crystal	symmetry	functional	result
KAlSi3O8	P-1, no. 2	DFT (r2SCAN)	⟨V_Bader⟩(K) 20.4 Å^3; ⟨V_Bader⟩(Al) 3.5 Å^3; ⟨V_Bader⟩(Si) 2.7 Å^3; ⟨V_Bader⟩(O) 18.5 Å^3
Ni6Ge2H	Fm-3m, no. 225	DFT (r2SCAN)	⟨V_Bader⟩(Ni) 10.4 Å^3; ⟨V_Bader⟩(Ge) 12.7 Å^3; ⟨V_Bader⟩(H) 2.7 Å^3
Fe2RhCl8	Cm, no. 8	r2SCAN+U+rVV10	⟨V_Bader⟩(Fe) 12.0 Å^3; ⟨V_Bader⟩(Rh) 13.2 Å^3; ⟨V_Bader⟩(Cl) 29.2 Å^3
Ba3LaAu2Ga6	P6/mmm, no. 191	DFT (r2SCAN)	⟨V_Bader⟩(Ba) 27.9 Å^3; ⟨V_Bader⟩(La) 26.1 Å^3; ⟨V_Bader⟩(Au) 32.4 Å^3; ⟨V_Bader⟩(Ga) 25.8 Å^3
Ac6UO12	R-3, no. 148	DFT (r2SCAN)	⟨V_Bader⟩(Ac) 22.6 Å^3; ⟨V_Bader⟩(U) 14.9 Å^3; ⟨V_Bader⟩(O) 16.5 Å^3
weberite-type Pr3NbO7	-	DFT (r2SCAN)	⟨V_Bader⟩(Pr) 17.2 Å^3; ⟨V_Bader⟩(Nb) 8.8 Å^3; ⟨V_Bader⟩(O) 14.4 Å^3
Rb2CdThS4	P2/m, no. 10	r2SCAN+rVV10	⟨V_Bader⟩(Rb) 27.4 Å^3; ⟨V_Bader⟩(Cd) 18.1 Å^3; ⟨V_Bader⟩(Th) 20.8 Å^3; ⟨V_Bader⟩(S) 31.9 Å^3
ZnICl	Cmmm, no. 65	r2SCAN+rVV10	⟨V_Bader⟩(Zn) 14.2 Å^3; ⟨V_Bader⟩(I) 47.1 Å^3; ⟨V_Bader⟩(Cl) 32.3 Å^3
CoRh2Ga3	P4/mmm	DFT (r2SCAN)	⟨V_Bader⟩(Co) 12.2 Å^3; ⟨V_Bader⟩(Rh) 16.2 Å^3; ⟨V_Bader⟩(Ga) 11.1 Å^3
LaBi2O4F	P4/mmm, no. 123	DFT (r2SCAN)	⟨V_Bader⟩(La) 17.4 Å^3; ⟨V_Bader⟩(Bi) 21.0 Å^3; ⟨V_Bader⟩(O) 13.6 Å^3; ⟨V_Bader⟩(F) 19.2 Å^3
HfCu2Zn	P63/mmc	DFT (r2SCAN)	⟨V_Bader⟩(Hf) 14.3 Å^3; ⟨V_Bader⟩(Cu) 15.1 Å^3; ⟨V_Bader⟩(Zn) 14.6 Å^3
Ni3RhTe8	C2/m, no. 12	r2SCAN+rVV10	⟨V_Bader⟩(Ni) 12.7 Å^3; ⟨V_Bader⟩(Rh) 17.6 Å^3; ⟨V_Bader⟩(Te) 27.7 Å^3
MgRh4ZnAl2	P4/mmm	DFT (r2SCAN)	⟨V_Bader⟩(Mg) 4.7 Å^3; ⟨V_Bader⟩(Rh) 20.3 Å^3; ⟨V_Bader⟩(Zn) 10.3 Å^3; ⟨V_Bader⟩(Al) 5.8 Å^3
In2BiSb	P-4m2, no. 115	r2SCAN+rVV10	⟨V_Bader⟩(In) 29.0 Å^3; ⟨V_Bader⟩(Bi) 44.2 Å^3; ⟨V_Bader⟩(Sb) 42.6 Å^3
ZnZr8N4	I4/m, no. 87	DFT (r2SCAN)	⟨V_Bader⟩(Zn) 25.1 Å^3; ⟨V_Bader⟩(Zr) 17.1 Å^3; ⟨V_Bader⟩(N) 12.1 Å^3
Sc4SnC2As	P-6m2	DFT (r2SCAN)	⟨V_Bader⟩(Sc) 10.5 Å^3; ⟨V_Bader⟩(Sn) 33.3 Å^3; ⟨V_Bader⟩(C) 18.1 Å^3; ⟨V_Bader⟩(As) 26.8 Å^3
SrAg2MnV2O8	C2/c, no. 15	r2SCAN+U	⟨V_Bader⟩(Ag) 18.3 Å^3; ⟨V_Bader⟩(Sr) 17.1 Å^3; ⟨V_Bader⟩(Mn) 9.4 Å^3; ⟨V_Bader⟩(V) 7.2 Å^3; ⟨V_Bader⟩(O) 13.9 Å^3
Sc4V2O9	P-3c1, no. 165	r2SCAN+U	⟨V_Bader⟩(Sc) 8.4 Å^3; ⟨V_Bader⟩(V) 8.2 Å^3; ⟨V_Bader⟩(O) 13.1 Å^3
Ce2PbH2	I4/mmm, no. 139	DFT (r2SCAN)	⟨V_Bader⟩(Ce) 22.3 Å^3; ⟨V_Bader⟩(Pb) 38.6 Å^3; ⟨V_Bader⟩(H) 8.2 Å^3
LaPt2SnSi	P4/nmm, no. 129	DFT (r2SCAN)	⟨V_Bader⟩(La) 20.9 Å^3; ⟨V_Bader⟩(Pt) 24.1 Å^3; ⟨V_Bader⟩(Sn) 20.3 Å^3; ⟨V_Bader⟩(Si) 12.2 Å^3
C10H11NO4S	P-1, no. 2	r2SCAN+rVV10	⟨V_Bader⟩(C) 9.2 Å^3; ⟨V_Bader⟩(H) 6.1 Å^3; ⟨V_Bader⟩(O) 16.9 Å^3; ⟨V_Bader⟩(N) 7.1 Å^3; ⟨V_Bader⟩(S) 26.6 Å^3
C19H18OS	P-1, no. 2	r2SCAN+rVV10	⟨V_Bader⟩(C) 10.3 Å^3; ⟨V_Bader⟩(H) 6.6 Å^3; ⟨V_Bader⟩(O) 13.7 Å^3; ⟨V_Bader⟩(S) 25.7 Å^3
Ba3CaPa2N6	C2/m, no. 12	DFT (r2SCAN)	⟨V_Bader⟩(Ba) 24.0 Å^3; ⟨V_Bader⟩(Ca) 12.9 Å^3; ⟨V_Bader⟩(Pa) 17.4 Å^3; ⟨V_Bader⟩(N) 16.7 Å^3
Cs2ReBr2Cl4	I4/mmm, no. 139	r2SCAN+rVV10	⟨V_Bader⟩(Cs) 35.6 Å^3; ⟨V_Bader⟩(Re) 13.8 Å^3; ⟨V_Bader⟩(Br) 34.9 Å^3; ⟨V_Bader⟩(Cl) 30.1 Å^3
CsRhF6	R-3, no. 148	DFT (r2SCAN)	⟨V_Bader⟩(Cs) 35.0 Å^3; ⟨V_Bader⟩(Rh) 9.5 Å^3; ⟨V_Bader⟩(F) 15.8 Å^3
Sc3CoAl3Sn2	P-62m	DFT (r2SCAN)	⟨V_Bader⟩(Sc) 12.1 Å^3; ⟨V_Bader⟩(Co) 27.3 Å^3; ⟨V_Bader⟩(Al) 12.3 Å^3; ⟨V_Bader⟩(Sn) 35.1 Å^3
C3HClS3	P21/c	r2SCAN+rVV10	⟨V_Bader⟩(C) 10.7 Å^3; ⟨V_Bader⟩(H) 5.5 Å^3; ⟨V_Bader⟩(S) 24.9 Å^3; ⟨V_Bader⟩(Cl) 28.6 Å^3
Na3P3O9·6H2O	P-1, no. 2	r2SCAN+rVV10	⟨V_Bader⟩(Na) 8.2 Å^3; ⟨V_Bader⟩(H) 2.0 Å^3; ⟨V_Bader⟩(P) 3.0 Å^3; ⟨V_Bader⟩(O) 17.9 Å^3
La6Pd2Sn	Immm, no. 71	DFT (r2SCAN)	⟨V_Bader⟩(La) 30.0 Å^3; ⟨V_Bader⟩(Pd) 29.2 Å^3; ⟨V_Bader⟩(Sn) 45.3 Å^3
Cs4RbH5	R-3m, no. 166	r2SCAN+rVV10	⟨V_Bader⟩(Cs) 42.0 Å^3; ⟨V_Bader⟩(Rb) 32.4 Å^3; ⟨V_Bader⟩(H) 20.0 Å^3
Mg14MnSn	Amm2, no. 38	DFT (r2SCAN)	⟨V_Bader⟩(Mg) 14.4 Å^3; ⟨V_Bader⟩(Mn) 49.8 Å^3; ⟨V_Bader⟩(Sn) 48.3 Å^3
LaYPd4	Cmcm, no. 63	DFT (r2SCAN)	⟨V_Bader⟩(La) 19.2 Å^3; ⟨V_Bader⟩(Y) 16.5 Å^3; ⟨V_Bader⟩(Pd) 21.5 Å^3